SCAN predicts that Ta2Nb4CN2 (C2) has a DOS within ~0.2 eV of EF of 0.305 states/eV per atom. GGA-PBEsol gives GeC (germanium carbide) (Fm-3m, No. 225) (lattice fixed to that of SiC) a DOS within ~0.2 eV of EF of 0.248 states/eV per atom, an avg. Fermi velocity vF of 6.626 10⁵ m/s, a shear modulus (VRH average) of 256.8 GPa, a VRH Young's modulus of 645.7 GPa, a single-crystal elastic constant C11 of 781.5 GPa and a single-crystal elastic constant C12 of 274.0 GPa. GGA-PBEsol predicts that Ag3Bi2 (P-3m1) has a DOS within ~0.2 eV of EF of 0.438 states/eV per atom. GGA-PBEsol gives B2 W0.5Mo0.5 a DOS within ~0.2 eV of EF of 0.536 states/eV per atom. GGA-PBEsol gives hcp tin (hexagonal close-packed starting structure) a DOS within ~0.2 eV of EF of 0.515 states/eV per atom, an avg. Fermi velocity vF of 12.36 10⁵ m/s and a total energy with respect to the P63/mmc structure of -20.86 meV atom⁻¹. r²SCAN predicts that Ti2MnFe (P4/mmm) (+1.5% biaxial strain in the (001) plane) (remark: doubtful) has a DOS within ~0.2 eV of EF of 0.699 states/eV per atom, an avg. Fermi velocity vF of 3.611 10⁵ m/s, a spin polarization P close to the Fermi level of -55.62 % and a maximum site-projected spin moment of 1.641 μ_B. GGA-PBEsol gives W3Mo2 (Fmmm) (-1.2% biaxial strain in the (100) plane) a DOS within ~0.2 eV of EF of 0.503 states/eV per atom, a strain energy per atom of 9.008 meV atom⁻¹ and an average in-plane stress (tensile positive) of -7.337 GPa. LDA predicts that AgCuAl6 (P4/mmm, No. 123) has a DOS within ~0.2 eV of EF of 0.353 states/eV per atom. LDA gives Mg2GeZnO4 (P4/mmm) a DOS within ~0.2 eV of EF of 0.071 states/eV per atom. GGA-PBEsol predicts that Fe3Co2O5 (R-3m, No. 166) (ε = -1.5% along [0001], all other strain components zero) (remark: doubtful) has a DOS within ~0.2 eV of EF of 0.842 states/eV per atom and a spin polarization P close to the Fermi level of -78.53 %. LDA predicts that ZrPt2NiSi4 (Pm) has a DOS within ~0.2 eV of EF of 0.537 states/eV per atom. PW91 predicts that FeCoNi6 (P4/mmm, No. 123) has a DOS within ~0.2 eV of EF of 1.264 states/eV per atom, a spin polarization P close to the Fermi level of -75.54 % and a maximum site-projected spin moment of 2.816 μ_B. r²SCAN predicts that GePb3 (P2/m) has a DOS within ~0.2 eV of EF of 0.494 states/eV per atom. GGA-PBE predicts that TaN (tantalum mononitride) (P6_3/mmc, No. 194) has a DOS within ~0.2 eV of EF of 0.261 states/eV per atom. r²SCAN predicts that WNi (P4/mmm, No. 123) (under biaxial strain of +0.8% in the (001) plane) has a DOS within ~0.2 eV of EF of 0.822 states/eV per atom, an avg. Fermi velocity vF of 4.313 10⁵ m/s, a strain energy per atom of 2.165 meV atom⁻¹ and an average in-plane stress (tensile positive) of 3.381 GPa. PW91 gives Hf2CN (R-3m) a DOS within ~0.2 eV of EF of 0.227 states/eV per atom and an avg. Fermi velocity vF of 8.908 10⁵ m/s. GGA-PBE predicts that Ca4ZnBi (P4mm) (remark: doubtful) has a DOS within ~0.2 eV of EF of 0.551 states/eV per atom. vdW-DF2 predicts that NbO2 (I41/amd) has a DOS within ~0.2 eV of EF of 0.290 states/eV per atom and a total energy with respect to the C2/m structure of 28.70 meV atom⁻¹. GGA-PBE gives RuWO5 (I4mm, No. 107) (+2.25% [100]/[001] shear strain) a DOS within ~0.2 eV of EF of 0.718 states/eV per atom and a maximum site-projected spin moment of 0.001 μ_B. GGA-PBEsol gives rock-salt mercuric sulfide (lattice fixed to that of CdS) a DOS within ~0.2 eV of EF of 0.442 states/eV per atom and an avg. Fermi velocity vF of 5.983 10⁵ m/s. PBE+SOC predicts that HfNi2Si2 (I4/mmm) (-1.2% biaxial strain in the (001) plane) has a DOS within ~0.2 eV of EF of 0.572 states/eV per atom. GGA-PBE predicts that SnSi2 (I4/mmm, No. 139) has a DOS within ~0.2 eV of EF of 0.475 states/eV per atom, an avg. Fermi velocity vF of 11.49 10⁵ m/s and a total energy with respect to the I-4m2 structure of 244.1 meV atom⁻¹. r²SCAN predicts that B1 lanthanum arsenide (under biaxial strain of -3.6% in the (001) plane) (remark: doubtful) has a DOS within ~0.2 eV of EF of 0.061 states/eV per atom. optB88-vdW gives TiMoGe2 (P-6m2) (+2.4% biaxial strain in the (0001) plane, other dimensions held) a DOS within ~0.2 eV of EF of 0.745 states/eV per atom, an avg. Fermi velocity vF of 3.145 10⁵ m/s, a strain energy per atom of 14.64 meV atom⁻¹ and an average in-plane stress (tensile positive) of 5.430 GPa.